DFT results

Ru₂Ac₅O₁₂ (space group C2/m, monoclinic) | r²SCAN | VB1–VB2 splitting in the spin channel of the VBM 0.10 eV